1. Na2TeCl6 (R-3, No. 148): r2SCAN+rVV10 net magnetic moment μ 0.0 μB per atom
2. RbCuZrS3 (Cmcm, No. 63): r2SCAN+rVV10 volume per atom 22 Å³ per atom